Simulation summary

HSE06@PBE predicts that LaLuO$_{3}$ (lanthanum lutetium oxide) [P3m1, no. 156] (under uniaxial strain of +0.75% in the [11$\bar{2}$0] direction) has a calculated smallest direct gap of 6.288 eV. When unstrained LaLuO3 (perovskite, Pnma) is measured, the optical gap is 5.6 eV. optB88-vdW predicts that Ba$_{2}$VO$_{4}$ [I4/mmm, no. 139] has an energy of formation of -3.11 eV/atom. GGA-PBEsol predicts that AgAuO$_{2}$ [Cmcm, no. 63] has a density of states within about 0.2 eV of the Fermi level of 0.155 states/eV per atom. TM predicts that Nb$_{4}$GaC$_{2}$Sb [P$\bar{6}$m2, no. 187] (at 3 GPa) has a volume of 14.7 Å³/atom. GGA-PBEsol gives TiPd$_{2}$NiGe$_{2}$ [P$\bar{4}$m2, no. 115] a volume of 14.8 Å³/atom. GGA-PBEsol gives Sr4ZnO5 [I4/m] a volume of 15.5 Å³/atom. rev-vdW-DF2 gives W2TaS4Te2 [P3m1] a density of 8.238 g/cm³, a mean distance to the nearest neighbour of 2.563 Å, a lattice constant a of 3.254 Å, a lattice constant c of 20.49 Å and a mean distance from the Ta site to its 6 nearest neighbours of 2.818 Å. B3LYP predicts that LaFCl$_{2}$ [R3m, no. 160] (under uniaxial strain of +0.5% in the [1$\bar{1}$00] direction) has a calculated band gap of 6.28 eV. GGA-PBEsol predicts that PbB2S4 [I422] has an energy of formation of -0.50 eV/atom. HSEsol predicts that CmPd$_{3}$ [Pm$\bar{3}$m, no. 221] has a density of states within about 0.4 eV of the Fermi level of 0.238 states/eV per atom and a largest spin moment on one atom of 6.795 μB. r²SCAN gives Au$_{2}$AgSn$_{4}$ [R$\bar{3}$m, no. 166] a density of states within about 0.2 eV of the Fermi level of 0.385 states/eV per atom, a shear modulus (Hill average) of 15.02 GPa, a Young's modulus (Hill average) of 42.25 GPa, an elastic constant C11 of 94.32 GPa, an elastic constant C12 of 73.17 GPa and an elastic constant C13 of 58.09 GPa. PET-OMat-S (machine-learned potential) gives Cu$_{3}$NS$_{4}$ [I$\bar{4}$2m, no. 121] (remark: without LO-TO splitting) a top optical phonon of 368 cm-1. LDA gives Sc$_{2}$RuAu [Fm$\bar{3}$m, no. 225] a density of states within about 0.2 eV of the Fermi level of 0.576 states/eV per atom and a mean Fermi velocity of 5.711 10⁵ m/s. LDA predicts that C$_{10}$H$_{4}$F$_{3}$NO$_{2}$S [P2$_{1}$/c, no. 14] (at 2 GPa) (remark: doubtful) has a hole mass (harmonic mean over directions) of 4.791 m_e. AM05 predicts that Rh4CoSi2 [R-3m] has a net moment of 0.34 μB/atom. PET-OMat-S (machine-learned potential) gives ordered BaZn$_{0.5}$Cd$_{0.5}$ [Imm2, no. 44] a bulk modulus of 18 GPa.